First-principles data

Task: estimate the HSE06 result for K3YSc2S6 (space group C2/m).
Answer: calculated band gap 3.0 eV

Task: estimate the HSE06 result for KIrHCl6 (space group P1).
Answer: calculated band gap 1.5 eV

Q: What does HSE06 give for CeBiOSe2 (space group P4/nmm)?
A: The calculated band gap is 0.0 eV.

Q: What does r²SCAN give for MnNi2PdN (space group P4/mmm)?
A: The calculated band gap is 0.0 eV.

Q: What does HSE06 give for (C4H8N10)Cl2·2H2O (space group P-1)?
A: The calculated band gap is 3.4 eV.

Q: What does r2SCAN+rVV10 give for UI4Br (space group P-1)?
A: The calculated band gap is 1.0 eV.

Task: estimate the HSE06 result for Cs2KCdF5 (space group Immm).
Answer: calculated band gap 6.1 eV

Task: estimate the HSE06 result for Ca2Pd2Si (space group Immm).
Answer: calculated band gap 0.0 eV